DFT results

gaseous HfCl4(NH3), name: amminetetrachlorohafnium
functional: ωB97M-V//ωB97X-D3(BJ)
remark: not checked against measurements
vertical ionization energy: 11.11 eV
adiabatic IE: 10.04 eV
electron affinity at the fixed neutral geometry: 0.29 eV
adiabatic electron affinity EA_ad: 0.79 eV
anion VDE: 1.65 eV

gaseous GeF2Cl2, name: dichlorodifluorogermane
functional: CCSD(T)//ωB97X-D3(BJ)
vertical ionization energy: 12.81 eV